Computed values

Task: estimate the RPBE//r2SCAN+rVV10 result for the reaction H(surface) + 1/2 Br2(g) → Br(surface) + 1/2 H2(g) on Si0.5Ge0.5(100)-(2×1), one H per dimer atom, with 1.6 H per nm² then replaced by Br (lateral cell area of 1.23 nm²) (remark: r2SCAN+rVV10 missed its lab check on metals; one random arrangement of the alloy).
Answer: integral reaction energy at this coverage, averaged from zero coverage -1.18 eV

Task: estimate the rev-vdW-DF2//r2SCAN+rVV10 result for the reaction HF(g) → HF(surface, split or whole) on initially bare MgO(100), after adsorbing 0.7 HF per nm² (1.41 nm² cell) (remark: not checked against measurements).
Answer: integral reaction energy at this coverage, averaged from zero coverage -0.97 eV

Task: estimate the r2SCAN+rVV10 result for the reaction HI(g) → I(surface) + 1/2 H2(g) on I/Ag(111) with 1.2 I atoms nm⁻² adsorbed on the originally clean surface (lateral cell area of 0.86 nm²) (remark: this method missed its lab check).
Answer: integral reaction energy at this coverage, averaged from zero coverage -1.79 eV

Task: estimate the r2SCAN+rVV10 result for the reaction 1/2 H2(g) → H(surface) on initially bare Si(111), with adatoms and rest atoms (2×2), after adsorbing 5.2 H per nm² (1.53 nm² cell) (remark: this method missed its lab check on metals; a rebuilt layer, which a real surface needn't reach).
Answer: integral reaction energy at this coverage, averaged from zero coverage -0.95 eV and mean reaction energy between 3.9 nm⁻² and this coverage -1.11 eV

Q: What does r2SCAN+rVV10 give for the reaction HF(g) → HF(surface, split or whole) on anatase TiO2(101) with 1.7 HF per nm² adsorbed on the clean surface (lateral cell area of 1.16 nm²) (remark: not checked against measurements)?
A: The integral reaction energy at this coverage, averaged from zero coverage is -1.35 eV and the mean reaction energy between 0.9 nm⁻² and this coverage is -1.47 eV.

Task: estimate the rev-vdW-DF2//r2SCAN+rVV10 result for the reaction 1/2 Cl2(g) → Cl(surface) on Cl/Mo(110) with 4.8 Cl atoms nm⁻² adsorbed on the originally clean surface (lateral cell area of 0.84 nm²) (remark: r2SCAN+rVV10 missed its lab check).
Answer: integral reaction energy at this coverage, averaged from zero coverage -3.01 eV and mean reaction energy between 3.6 nm⁻² and this coverage -2.94 eV

Q: What does r2SCAN+rVV10 give for the reaction HBr(g) → Br(surface) + 1/2 H2(g) on RuAl (110) surface, bare before adsorption, with 12.0 × 10¹⁴ Br atoms/cm² adsorbed (lateral cell area of 1.00 nm²) (remark: this method missed its lab check; a rebuilt layer, which a real surface needn't reach; r2SCAN+rVV10's magnetism here may be an artefact)?
A: The integral reaction energy at this coverage, averaged from zero coverage is -1.29 eV.

Q: What does rev-vdW-DF2//r2SCAN+rVV10 give for the reaction HI(g) → I(surface) + 1/2 H2(g) on initially bare Pt(111), after adsorbing 1.2 I per nm² (0.80 nm² cell) (remark: r2SCAN+rVV10 missed its lab check; r2SCAN+rVV10's magnetism here may be an artefact)?
A: The integral reaction energy at this coverage, averaged from zero coverage is -1.83 eV.

Task: estimate the r2SCAN+rVV10 result for the reaction HCl(g) → HCl(surface, split or whole) on initially bare m-HfO2(-111) after adsorption of 10.7 HCl/nm² (lateral cell area of 1.31 nm²) (remark: not checked against measurements; a rebuilt layer, which a real surface needn't reach).
Answer: integral reaction energy at this coverage, averaged from zero coverage -1.12 eV and mean reaction energy between 6.9 nm⁻² and this coverage -0.36 eV

Task: estimate the r2SCAN+rVV10 result for the reaction H(g) → H(surface) on H/Ni(100) with 8.3 H atoms nm⁻² adsorbed on the originally clean surface (lateral cell area of 0.96 nm²) (remark: this method missed its lab check).
Answer: integral reaction energy at this coverage, averaged from zero coverage -2.95 eV

Q: What does RPBE//r2SCAN+rVV10 give for the reaction H(g) → H(surface) on H/Cu(100) with 3.9 H atoms nm⁻² adsorbed on the originally clean surface (lateral cell area of 1.01 nm²) (remark: r2SCAN+rVV10 missed its lab check)?
A: The integral reaction energy at this coverage, averaged from zero coverage is -2.27 eV.

Q: What does RPBE//r2SCAN+rVV10 give for the reaction HCl(g) → HCl(surface, split or whole) on initially bare rutile SnO2(110), after adsorbing 1.6 HCl per nm² (1.29 nm² cell) (remark: not checked against measurements; sensitive to the slab's thickness)?
A: The integral reaction energy at this coverage, averaged from zero coverage is -1.56 eV and the mean reaction energy between 0.8 nm⁻² and this coverage is -1.59 eV.

Q: What does RPBE//r2SCAN+rVV10 give for the reaction NH2(surface) + HF(g) → F(surface) + NH3(g) on rearranged NH2/NH-terminated amorphous Si3N4 after replacement of 1.7 NH2/nm² with F (lateral cell area of 1.16 nm²) (remark: not checked against measurements; its edge-sharing tetrahedra may be unusually reactive; one patch of a glass that a learned potential made)?
A: The integral reaction energy at this coverage, averaged from zero coverage is -1.13 eV and the mean reaction energy between 0.9 nm⁻² and this coverage is -1.05 eV.

Q: What does RPBE//r2SCAN+rVV10 give for the reaction HF(g) → HF(surface, split or whole) on AlN(10-10), with one NH2 on each top Al and one H on each top N, after adsorbing 4.3 HF per nm² (0.93 nm² cell) (remark: not checked against measurements)?
A: The integral reaction energy at this coverage, averaged from zero coverage is -1.35 eV and the mean reaction energy between 2.2 nm⁻² and this coverage is -1.16 eV.

Q: What does r2SCAN+rVV10 give for the reaction 1/2 H2(g) → H(surface) on initially bare Al(110), after adsorbing 4.4 H per nm² (0.90 nm² cell) (remark: this method missed its lab check; a rebuilt layer, which a real surface needn't reach)?
A: The integral reaction energy at this coverage, averaged from zero coverage is 0.00 eV and the mean reaction energy between 2.2 nm⁻² and this coverage is -0.02 eV.

Task: estimate the r2SCAN+rVV10 result for the reaction F(g) → F(surface) on clean p(2×2)-reconstructed Ge(100) surface with asymmetric (buckled) dimers after uptake of 6.3 F atoms/nm² (lateral cell area of 1.28 nm²) (remark: this method missed its lab check on metals).
Answer: integral reaction energy at this coverage, averaged from zero coverage -4.61 eV

Task: estimate the r2SCAN+rVV10 result for the reaction 1/2 Cl2(g) → Cl(surface) on Cl/W(110) with 3.5 Cl atoms nm⁻² adsorbed on the originally clean surface (lateral cell area of 0.85 nm²) (remark: this method missed its lab check).
Answer: integral reaction energy at this coverage, averaged from zero coverage -3.08 eV and mean reaction energy between 1.2 nm⁻² and this coverage -3.08 eV

Q: What does r2SCAN+rVV10 give for the reaction HF(g) → HF(surface, split or whole) on hydroxylated bixbyite Y2O3(111), with 3.1 bridging OH per nm², after adsorbing 0.5 HF per nm² (1.94 nm² cell) (remark: not checked against measurements)?
A: The integral reaction energy at this coverage, averaged from zero coverage is -2.45 eV.

Task: estimate the rev-vdW-DF2//r2SCAN+rVV10 result for the reaction S(surface) + 1/2 Cl2(g) → Cl(surface) + 1/2 S2(g) on monolayer MoS2 with 5.7 S per nm² replaced by Cl (lateral cell area of 1.40 nm²) (remark: not checked against measurements; a rebuilt layer, which a real surface needn't reach).
Answer: integral reaction energy at this coverage, averaged from zero coverage 1.52 eV

Q: What does RPBE//r2SCAN+rVV10 give for the reaction OH(surface) + 1/2 Cl2(g) → Cl(surface) + 1/2 O2(g) + 1/2 H2(g) on Cl-modified α-quartz SiO2(0001) with Cl in place of 3.5 OH per nm², on a surface of 9.7 geminal silanols per nm² (lateral cell area of 1.44 nm²) (remark: not checked against measurements)?
A: The integral reaction energy at this coverage, averaged from zero coverage is 1.94 eV.

Q: What does r2SCAN+rVV10 give for the reaction F(g) → F(surface) on F/Ir(111) with 7.9 F atoms nm⁻² adsorbed on the originally clean surface (lateral cell area of 0.76 nm²) (remark: this method missed its lab check)?
A: The integral reaction energy at this coverage, averaged from zero coverage is -3.49 eV.

Q: What does HSE06//r2SCAN+rVV10 give for the reaction HCl(g) → HCl(surface, split or whole) on hydroxylated wurtzite ZnO(0001) with 5.6 nm⁻² bridging OH, dosed to an adsorbed HCl coverage of 0.9 nm⁻² (lateral cell area of 1.08 nm²) (remark: not checked against measurements; a rebuilt layer, which a real surface needn't reach; the polar slab has an unscreened field)?
A: The integral reaction energy at this coverage, averaged from zero coverage is -2.28 eV.

Q: What does rev-vdW-DF2//r2SCAN+rVV10 give for the reaction OH(surface) + HCl(g) → Cl(surface) + H2O(g) on 4H-SiC(0001) surface with one OH on every topmost Si atom, after substitution of Cl for 1.0 OH per nm² (lateral cell area of 0.98 nm²) (remark: r2SCAN+rVV10 missed its lab check on metals; on the hexagonally stacked one of this polytype's two terraces; the starting surface has a lower form)?
A: The integral reaction energy at this coverage, averaged from zero coverage is 0.37 eV.

Task: estimate the r2SCAN+rVV10 result for the reaction 1/2 F2(g) → F(surface) on Ru(0001)-(2×2)-O (0.25 ML, hcp sites) after adsorption of 11.9 F/nm² (lateral cell area of 1.01 nm²) (remark: this method missed its lab check; a rebuilt layer, which a real surface needn't reach).
Answer: integral reaction energy at this coverage, averaged from zero coverage -2.81 eV and mean reaction energy between 7.9 nm⁻² and this coverage -2.14 eV

Q: What does rev-vdW-DF2//r2SCAN+rVV10 give for the reaction O(surface) + 2 HF(g) → 2 F(surface) + H2O(g) on originally adsorbate-free amorphous InGaZnO4 following oxygen-to-fluorine exchange (6.0 O removed per nm², 2 F added per O removed) (lateral cell area of 1.16 nm²) (remark: not checked against measurements; one patch of a glass that a learned potential made)?
A: The integral reaction energy at this coverage, averaged from zero coverage is -1.53 eV and the mean reaction energy between 3.4 nm⁻² and this coverage is -1.29 eV.

Task: estimate the r2SCAN+rVV10 result for the reaction 1/2 Cl2(g) → Cl(surface) on Cl/Pd(110) with 18.7 Cl atoms nm⁻² adsorbed on the originally clean surface (lateral cell area of 0.86 nm²) (remark: this method missed its lab check; a rebuilt layer, which a real surface needn't reach; its electronic state is in doubt; r2SCAN+rVV10's magnetism here may be an artefact).
Answer: integral reaction energy at this coverage, averaged from zero coverage -1.35 eV and mean reaction energy between 14.0 nm⁻² and this coverage -0.95 eV

Q: What does r2SCAN+rVV10 give for the reaction 1/2 Cl2(g) → Cl(surface) on GaAs (110) surface, bare before adsorption, with 13.3 × 10¹⁴ Cl atoms/cm² adsorbed (lateral cell area of 1.35 nm²) (remark: this method missed its lab check on metals; a rebuilt layer, which a real surface needn't reach)?
A: The integral reaction energy at this coverage, averaged from zero coverage is -1.60 eV and the mean reaction energy between 11.8 nm⁻² and this coverage is -1.31 eV.

Task: estimate the r2SCAN+rVV10 result for the reaction H(g) → H(surface) on initially bare NiSi(010), in the setting Pnma, whose b is the shortest axis, after adsorbing 21.3 H per nm² (1.13 nm² cell) (remark: not checked against measurements; a rebuilt layer, which a real surface needn't reach; the starting surface has a lower form).
Answer: integral reaction energy at this coverage, averaged from zero coverage -2.58 eV

Q: What does rev-vdW-DF2//r2SCAN+rVV10 give for the reaction H(g) → H(surface) on InP (110) surface, bare before adsorption, with 16.3 × 10¹⁴ H atoms/cm² adsorbed (lateral cell area of 1.47 nm²) (remark: r2SCAN+rVV10 missed its lab check on metals; a rebuilt layer, which a real surface needn't reach)?
A: The integral reaction energy at this coverage, averaged from zero coverage is -2.40 eV.

Task: estimate the rev-vdW-DF2//r2SCAN+rVV10 result for the reaction HCl(g) → HCl(surface, split or whole) on hydroxylated α-Al2O3(0001) with 15.3 bridging OH/nm², after adsorption of 0.7 HCl/nm² (lateral cell area of 1.37 nm²) (remark: not checked against measurements).
Answer: integral reaction energy at this coverage, averaged from zero coverage -0.97 eV

Task: estimate the rev-vdW-DF2//r2SCAN+rVV10 result for the reaction HCl(g) → HCl(surface, split or whole) on initially bare GaN(10-10), after adsorbing 2.0 HCl per nm² (0.99 nm² cell) (remark: not checked against measurements).
Answer: integral reaction energy at this coverage, averaged from zero coverage -3.07 eV and mean reaction energy between 1.0 nm⁻² and this coverage -3.27 eV